DFT results

DFT-PBEsol gives Cr at the Zn position in stannite-type Cu2S4SnZn (substitution level 1/5) a substitution energy of 1.3 eV.
DFT-PBEsol predicts that Al substituting for Pt in Pt3In8Ga in Pm-3m (1 in 6) has a substitution energy of 1.9 eV.
r²SCAN+rVV10 predicts that P at the Te position (site 2 of 2) in S2SeSn6Te3 in C2/m, no. 12 (substitution level 1/9) (remark: doubtful: the cells may differ in a second way, such as a distortion that only some of them made, so their differences needn't come from the stated change) has a substitution energy of 0.6 eV.
PET-OMAD-S (machine-learned potential) predicts that Mg at the Ta position in SiTa2 in I4/mcm, no. 140 (substitution level 1/16) has a substitution energy of 1.3 eV.